Calculations on the (10-10) surface of Y6GaSb2 (space group P-62m) (7.1 Å film) with SG4 (remark: doubtful: it includes the strain energy of another functional's geometry) yield a surface energy of 1.05 J/m². Calculations on V4Cr5 (space group I4/mmm) with DFT (PBEsol) yield an elastic constant C33 of 446.9 GPa, an elastic constant C44 of 57.04 GPa, a Poisson's ratio (Hill average) of 0.348, a longitudinal speed of sound in a polycrystal of 6.973 km/s, a transverse speed of sound in a polycrystal of 3.370 km/s and an elastic Debye temperature of 494.8 K. With vdW-DF2, we obtain for the point defect Pb_Ru (site 2 of 3) in BiRu3O6 (space group R3) (1 in 9) a density of states within about 0.4 eV of the Fermi level of 0.604 states/eV per atom. With DFT-LDA, we obtain for the point defect Sn_As (site 2 of 2) in In7P3As4 (space group R3) (1 in 8) (remark: doubtful: it includes the strain energy of another functional's geometry) a substitution energy of 1.42 eV. Calculations on the (11-20) surface of Sc3Zr (space group P-6m2) (6.5 Å film) with HISS yield a calculated band gap of 0.00 eV. Calculations on Ir3Rh5Co8 (space group P3m1) with DFT (PBEsol) yield a density of states within about 0.4 eV of the Fermi level of 1.184 states/eV per atom, a spin polarisation near the Fermi level of -21.07 %, a shear modulus (Hill average) of 142.9 GPa, a Young's modulus (Hill average) of 364.9 GPa, an elastic constant C11 of 504.2 GPa and an elastic constant C12 of 187.0 GPa. With r2SCAN+D4, we obtain for Ba2HgO2Br2 (space group C2/m) an electron effective mass of 0.54 electron masses. Calculations on the (10-10) surface of pentacopper silicide (space group P-62m) (7.6 Å film) with DFT-LDA yield a work function of 4.82 eV. With r2SCAN meta-GGA, we obtain for Cd substituting for Cu in Cu2SnTe3 (space group Cm) (1 in 10) a substitution energy of -0.16 eV. Calculations on the (010) surface of Sr2CeIrO6 (space group P21/c) (5.8 Å film) with DFT (PBEsol) yield a surface energy of 1.18 J/m². Calculations on the (110) surface of AgCu5 (space group P4/mmm) (5.6 Å film) with r2SCAN+SOC yield a work function of 4.60 eV. With PBEsol+D3(BJ), we obtain for the (11-20) surface of Cd3STe2 (space group P3m1) (11.1 Å film) an electron affinity of 4.24 eV. With DFT (PBEsol), we obtain for Al4P3As (space group P3m1) a formation energy of -0.53 eV per atom. With DFT (PBEsol), we obtain for Na3CrCl6 (space group P-31c) a largest spin moment on one atom of 2.746 μB. With DFT (PBEsol), we obtain for IrPTe (space group P21/c) an electron effective mass of 0.78 electron masses. With BEEF-vdW, we obtain for the (100) surface of CaZnPtGe2 (space group I-4m2) (8.3 Å film) a work function of 4.14 eV.